First-principles data

Compound  Symmetry  Case  Theory  Result
orthorhombic TiNbO$_4$  Cmmm  -  vdW-DF-C09  electronic DOS in a window of about ±0.2 eV centered on the Fermi energy 0.589 states/eV per atom
orthorhombic Si$_2$P$_2$O  Cmc2$_1$  -  PBEsol  atomic volume 18 Å³/atom
orthorhombic TlAlPAs  Pmm2  -  PBEsol+D3  ΔE$_f$ -0.1 eV/atom
InAl2P2As  P3m1  +3.38% shear strain between [1-100] and [11-20]  GFN1-xTB (tight binding)  E$_{strain}$ 2.343 meV per atom; shear stress 0.993 GPa